Computed values

Calculations on the (10-10) Hf2CN surface (P-3m1, trigonal) (5.5 Å film) with r2SCAN+SOC yield a near-Fermi-level density of states (DOS, window half-width ≈ 0.2 eV) of 0.690 states/eV per atom. With PBE+D3(BJ), we obtain for copper bromide (CuBr2) (C2/m, monoclinic) a near-Fermi-level density of states (DOS, window half-width ≈ 0.2 eV) of 0.661 states/eV per atom and a Fermi-surface average of vF of 3.550 10⁵ m/s. With GGA-PBE, we obtain for the (11-20) CoNiAsSb surface (P3m1, trigonal) (5.6 Å film) a near-Fermi-level density of states (DOS, window half-width ≈ 0.2 eV) of 0.647 states/eV per atom. With revPBE, we obtain for a (110) film of Ti2HgSn (about 7 Å thick ({101} on the underlying tetragonal axes), with Zn for the outermost Hg) a near-Fermi-level density of states (DOS, window half-width ≈ 0.2 eV) of 0.855 states/eV per atom, a spin polarisation in the vicinity of the Fermi level of -8.99 % and a maximum spin magnetic moment on a single atom of 0.724 μB. With DFT-LDA, we obtain for the (101) surface of ThCr2Si2-type BaCo2As2 (I4/mmm) (11.4 Å film) a near-Fermi-level density of states (DOS, window half-width ≈ 0.2 eV) of 0.849 states/eV per atom and a maximum spin magnetic moment on a single atom of 0.005 μB. Calculations on the (110) CrB-type YGe surface (12.0 Å film) with GGA-PBE yield a near-Fermi-level density of states (DOS, window half-width ≈ 0.2 eV) of 0.657 states/eV per atom. Calculations on the (001) Nb surface (Im-3m, cubic) (16.5 Å film) with GGA-PBE yield a near-Fermi-level density of states (DOS, window half-width ≈ 0.2 eV) of 1.275 states/eV per atom. With GGA-PBE, we obtain for the (10-11) A7 Sb surface (10.8 Å film) (remark: doubtful) a near-Fermi-level density of states (DOS, window half-width ≈ 0.2 eV) of 0.149 states/eV per atom. Calculations on a (010) slab of zirconium platinum germanide (ZrPtGe2) (Pmn21, orthorhombic) (18.6 Å film) with GGA-PBEsol yield a near-Fermi-level density of states (DOS, window half-width ≈ 0.2 eV) of 0.435 states/eV per atom. With r2SCAN+rVV10, we obtain for the Re-Co compound Re3Co (P63/mmc, hexagonal) a near-Fermi-level density of states (DOS, window half-width ≈ 0.2 eV) of 0.873 states/eV per atom. Calculations on the (001) NaCl-type InP surface (13.8 Å film) with DFT-LDA yield a near-Fermi-level density of states (DOS, window half-width ≈ 0.2 eV) of 0.601 states/eV per atom. Calculations on the (100) surface of TiZr (Pmmn) (10.7 Å film) with GGA-PBEsol yield a near-Fermi-level density of states (DOS, window half-width ≈ 0.2 eV) of 1.302 states/eV per atom. Calculations on the (010) surface of Ta2NbP3 (Amm2) (9.9 Å film) with GGA-PBE (remark: doubtful: the cells may differ in a second way, such as a distortion that only some of them made, so their differences needn't come from the stated change) yield a near-Fermi-level density of states (DOS, window half-width ≈ 0.2 eV) of 0.507 states/eV per atom. Calculations on the Ni-Au-Ag compound Ni2AuAg (C2/m, monoclinic) with DFT-LDA yield a near-Fermi-level density of states (DOS, window half-width ≈ 0.2 eV) of 1.215 states/eV per atom, a Fermi-surface average of vF of 2.688 10⁵ m/s, a spin polarisation in the vicinity of the Fermi level of -61.43 % and a maximum spin magnetic moment on a single atom of 0.403 μB. Calculations on rock-salt NbC with GGA-PBEsol yield a near-Fermi-level density of states (DOS, window half-width ≈ 0.2 eV) of 0.360 states/eV per atom and a Fermi-surface average of vF of 8.177 10⁵ m/s. Calculations on a (100) slab of Ir-Cu-Al compound IrCu2Al3 (Cmmm, orthorhombic) (6.3 Å film) with GGA-PBE yield a near-Fermi-level density of states (DOS, window half-width ≈ 0.2 eV) of 0.317 states/eV per atom. With GGA-PBEsol, we obtain for the Ru-Cu-Al compound RuCuAl4 (I422, tetragonal) a near-Fermi-level density of states (DOS, window half-width ≈ 0.2 eV) of 0.493 states/eV per atom. With GGA-PBEsol, we obtain for a (11-20) slab of lanthanum silver copper silicide (La2AgCuSi2) (P-6m2, hexagonal) (8.5 Å film) a near-Fermi-level density of states (DOS, window half-width ≈ 0.2 eV) of 0.624 states/eV per atom. Calculations on the (111) alpha′-Ag3In surface (4.8 Å film) with GGA-PBEsol (remark: doubtful) yield a near-Fermi-level density of states (DOS, window half-width ≈ 0.2 eV) of 0.185 states/eV per atom. With GGA-PBEsol, we obtain for the (110) surface of RuCoAl2 (P4/mmm) (10.3 Å film) a near-Fermi-level density of states (DOS, window half-width ≈ 0.2 eV) of 0.864 states/eV per atom. Calculations on the (10-11) AlB2-type ScB2 surface (P6/mmm, hexagonal) (10.7 Å film) with DFT-LDA yield a near-Fermi-level density of states (DOS, window half-width ≈ 0.2 eV) of 0.354 states/eV per atom. Calculations on scandium tantalum boride (ScTaB2) (Pmn21, orthorhombic) with rev-vdW-DF2 yield a near-Fermi-level density of states (DOS, window half-width ≈ 0.2 eV) of 0.509 states/eV per atom. With GGA-PBEsol, we obtain for a (111) slab of Rh-Al compound RhAl3 (Pm-3m, cubic) (8.9 Å film) a near-Fermi-level density of states (DOS, window half-width ≈ 0.2 eV) of 0.396 states/eV per atom. Calculations on a (110) slab of Hf-Au compound Hf2Au (I4/mmm, tetragonal) (11.3 Å film) with GGA-PBE yield a near-Fermi-level density of states (DOS, window half-width ≈ 0.2 eV) of 1.098 states/eV per atom. With LDA (VWN), we obtain for a (10-10) slab of Re-Ru compound ReRu (R-3m, rhombohedral) (6.3 Å film) a near-Fermi-level density of states (DOS, window half-width ≈ 0.2 eV) of 1.011 states/eV per atom. Calculations on the (110) B2 CoAl surface (Pm-3m, cubic) (9.9 Å film) with GGA-PBE yield a near-Fermi-level density of states (DOS, window half-width ≈ 0.2 eV) of 0.557 states/eV per atom. With GGA-PBE, we obtain for a (100) slab of Ti-Cu-Al compound TiCuAl2 (Imm2, orthorhombic) (8.2 Å film) a near-Fermi-level density of states (DOS, window half-width ≈ 0.2 eV) of 0.881 states/eV per atom. With GGA-PBEsol, we obtain for the Ni-Cu-Al compound NiCuAl2 (P4/mmm, tetragonal) a near-Fermi-level density of states (DOS, window half-width ≈ 0.2 eV) of 0.231 states/eV per atom, a G_VRH of 69.68 GPa, a VRH-averaged elastic modulus E of 181.3 GPa, a C11 of 196.7 GPa, a C12 of 130.5 GPa and a C13 of 130.5 GPa. With RPBE, we obtain for the (001) simple cubic Ge surface (16.3 Å film) a near-Fermi-level density of states (DOS, window half-width ≈ 0.2 eV) of 0.468 states/eV per atom. Calculations on gamma''-NbNi3 (I4/mmm, tetragonal) with WC yield a near-Fermi-level density of states (DOS, window half-width ≈ 0.2 eV) of 0.415 states/eV per atom and a Fermi-surface average of vF of 4.053 10⁵ m/s. With GGA-PBEsol, we obtain for a (010) slab of iridium germanide (IrGe) (Pnma, orthorhombic) (7.1 Å film) a near-Fermi-level density of states (DOS, window half-width ≈ 0.2 eV) of 0.518 states/eV per atom. With GGA-PBEsol, we obtain for the (11-20) ordered NiSb0.5As0.5 surface (P-6m2, hexagonal) (7.5 Å film) a near-Fermi-level density of states (DOS, window half-width ≈ 0.2 eV) of 0.591 states/eV per atom.